Calculated properties

4H-SiC (P63mc), La on Si's site, on the 2a site with 4 C neighbours at a mean 1.88 Å by r2SCAN meta-GGA => lanthanum Bader net charge at a total defect charge of +2 1.71 e, lanthanum Bader net charge at a total defect charge of 0 1.65 e, lanthanum Bader net charge at a total defect charge of -1 1.62 e
clean hexagonal La2O3(0001) surface, top La atom (originally bonded to 6 O) carrying 3 Cl and 1 PMe3 (the surface has 3 H on its O atoms), surface area of 1.20 nm² per cell by r2SCAN+rVV10 (remark: a state may be metastable) => Bader charge on La 2.09 e, net Bader charge of all ligands -2.30 e, Δz of the La atom (positive outward) 0.76 Å, shortest La–surface bond length 2.32 Å, CN of La to the surface (remaining bonds, excluding ligands) 3
CaF2 (Fm-3m), La on Ca's site by r2SCAN meta-GGA (remark: this charge state isn't settled) => lanthanum Bader net charge at a total defect charge of 0 1.84 e, lanthanum Bader net charge at a total defect charge of -1 1.27 e, lanthanum Bader net charge at a total defect charge of -2 0.82 e
ordered Mg0.125Zn0.875Se (F-43m, #216), substitutional La impurity at the Mg site (LaMg), alloy with ordered site occupancies by r2SCAN meta-GGA => lanthanum Bader net charge at a total defect charge of +1 1.82 e
α-Sb2Te3, substitutional La impurity at the Sb site (LaSb) by r2SCAN+rVV10 => lanthanum Bader net charge at a total defect charge of 0 1.67 e
LaF3(0001) facet, top La atom (originally bonded to 9 F) carrying 3 HCOO (the surface has 3 F fewer), surface area of 1.33 nm² per cell by r2SCAN+rVV10 => Bader charge on La 2.38 e, net Bader charge of all ligands -2.34 e, Δz of the La atom (positive outward) 0.04 Å, shortest La–surface bond length 2.42 Å, CN of La to the surface (remaining bonds, excluding ligands) 7
sinoite (Si2ON2), substitutional La impurity at the Si site (LaSi) by r2SCAN meta-GGA (remark: this charge state isn't settled) => lanthanum Bader net charge at a total defect charge of +3 2.07 e, lanthanum Bader net charge at a total defect charge of +1 2.08 e
ordered Hf0.5Zr0.5O2 (P-1, #2), substitutional La impurity at the Zr site (LaZr), alloy with ordered site occupancies by r2SCAN meta-GGA => lanthanum Bader net charge at a total defect charge of +1 2.14 e, lanthanum Bader net charge at a total defect charge of -1 2.13 e